Computed values

PBE0-D3(BJ)/SMD//B3LYP-D4 predicts that neutral Si–O bond hydrolysis in SiF3–OSi(OH)3 (SiO2 cluster model) in water (+2 explicit H2O, pure H2O, associative) (remark: this method missed its lab check; the change with temperature is unreliable) has a log10 of the Eyring rate constant per bond (s⁻¹) in pure water at 80 °C of 6.2 and a log10 of the Eyring rate constant per bond (s⁻¹) in pure water at 160 °C of 5.7.

ωB97M-V/C-PCM//B3LYP-D4 gives the aqueous etch step in which HF2⁻ breaks the Si-O bond of the Ti-silicate cluster SiF3-OTi(OH)3 (associative pathway, 3 additional explicit waters, etchant concentration 1 mol/L) (remark: this method missed its lab check; the change with temperature is unreliable; the metal has fewer neighbors than in many solids, so may react far more easily than its film; the metal may hold too few waters; forms with a further bridge, which can be much lower, were left out) a common logarithm of the transition-state theory (TST) rate per bond per second in 1 molar etchant at 80 °C of 2.1.

r2SCAN-D4/SMD//B3LYP-D4 predicts that Si–Si bond cleavage in the silicon cluster model SiH3-SiH3 by HF2⁻ in aqueous solution (associative path, 1 extra explicit water, 1 M etchant) (remark: this method missed its lab check; the change with temperature is unreliable; with so few waters the barrier may be far off) has a common logarithm of the transition-state theory (TST) rate per bond per second in 1 molar etchant at 80 °C of -1.2.

ωB97M-V/C-PCM//B3LYP-D4 predicts that aqueous-phase silicon–nitrogen bond hydrolysis assisted by NH3 in silicon nitride modeled as the Si(OH)3-NHSi(OH)3 cluster (associative pathway, 3 additional explicit waters, etchant concentration 1 mol/L) (remark: this method missed its lab check; the change with temperature is unreliable; ωB97M-V's Si-N barriers are far below those from measured etch rates) has a common logarithm of the transition-state theory (TST) rate per bond per second in 1 molar etchant at 80 °C of 0.9.

LC-ωPBE-D3(BJ)/SMD//B3LYP-D4 predicts that cleavage of the Si–O bond of Si(CH3)(OH)2–OSi(OH)3, a molecular model of a low-κ organosilicate dielectric, by HF together with HCl in water (associative route in 1 M pre-associated etchant with 3 extra explicit solvent waters) (remark: this method missed its lab check; the change with temperature is unreliable) has a log10(k_Eyring/s⁻¹) per bond at 80 °C with 1 mol/L pre-associated etchant of 4.0.

LC-ωPBE-D3(BJ)/SMD//B3LYP-D4 predicts that the aqueous oxidation of the Si-Si bond of SiH(SiH3)2-SiH3 (a cluster model of silicon) by H2O2 with HCl (3 further explicit waters, etchant at 1 mol/L, its parts already together, one-step oxidation) (remark: this method missed its lab check) has a log10(k_Eyring/s⁻¹) per bond at 25 °C with 1 mol/L pre-associated etchant of -15.7.

LC-ωPBE-D3(BJ)/SMD//B3LYP-D4 predicts that the reaction of SiF3–OSi(OH)3 (model compound for SiO2) with H3PO4 and the H3O⁺ ion that cleaves the Si–O linkage in water (associative route in 1 M pre-associated etchant with 3 extra explicit solvent waters) (remark: this method missed its lab check; the change with temperature is unreliable) has a log10(k_Eyring/s⁻¹) per bond at 80 °C with 1 mol/L pre-associated etchant of 2.3 and a log10(k_Eyring/s⁻¹) per bond at 160 °C with 1 mol/L pre-associated etchant of 2.0.

DLPNO-CCSD(T)/CBS//B3LYP-D4 plus ωB97M-V/SMD solvation gives the reaction of the SiO2 model cluster Si(OSiH3)(OH)2-OH with two molecules of HF in water that breaks the Si–O bond (associative route in 1 M pre-associated etchant with 3 extra explicit solvent waters) (remark: this method missed its lab check; the change with temperature is unreliable) a log10(k_Eyring/s⁻¹) per bond at 80 °C with 1 mol/L pre-associated etchant of 1.3.

r2SCAN-D4/SMD//B3LYP-D4 predicts that the aqueous cleavage of the Al-N bond of Al(OH)2(H2O)-NHAl(OH)2(H2O) (a cluster model of AlN) by NH2OH (by its O) (3 extra explicit H2O, [etchant] = 1 M, incoming ligand coordinates to the metal first) (remark: this method missed its lab check; the metal has fewer neighbors than in many solids, so may react far more easily than its film; the metal may hold too few waters; ωB97M-V's barriers on metals are below measured ones; forms with a further bridge, which can be much lower, were left out) has a common logarithm of the transition-state theory (TST) rate per bond per second in 1 molar etchant at 25 °C of 2.2.

ωB97M-V/C-PCM//B3LYP-D4 gives the oxidation of the Si–Ge bond in SiH2(OH)-GeH3 (a cluster model of SiGe) by aqueous H2O2 in the presence of NH3 (stepwise oxidation by 1 molar preassociated etchant with 3 added explicit waters) (remark: this method missed its lab check; the change with temperature is unreliable; ωB97M-V's barriers for Ge and SiGe are far above those from measured etch rates) a log10(k_Eyring/s⁻¹) per bond at 80 °C with 1 mol/L pre-associated etchant of 4.7.

PBE0-D3(BJ)/SMD//B3LYP-D4 predicts that Si–O bond cleavage in Si(OH)3-OTi(OH)3 (titanium silicate cluster model) by H3PO4 in aqueous solution (associative pathway, 3 additional explicit waters, etchant concentration 1 mol/L) (remark: this method missed its lab check; the metal has fewer neighbors than in many solids, so may react far more easily than its film; the metal may hold too few waters; forms with a further bridge, which can be much lower, were left out) has a common logarithm of the transition-state theory (TST) rate per bond per second in 1 molar etchant at 25 °C of 1.4.

PBE0-D3(BJ)/SMD//B3LYP-D4 predicts that the aqueous cleavage of the Ga-N bond of Ga(NH2)2(NH3)-NHGa(NH2)2(NH3) (a cluster model of GaN) by HF (3 further explicit waters, etchant at 1 mol/L, a path on which the metal first binds the new group) (remark: this method missed its lab check; the change with temperature is unreliable; the metal has fewer neighbors than in many solids, so may react far more easily than its film; the metal may hold too few waters; ωB97M-V's barriers on metals are below measured ones; forms with a further bridge, which can be much lower, were left out) has a common logarithm of the transition-state theory (TST) rate per bond per second in 1 molar etchant at 80 °C of 2.5.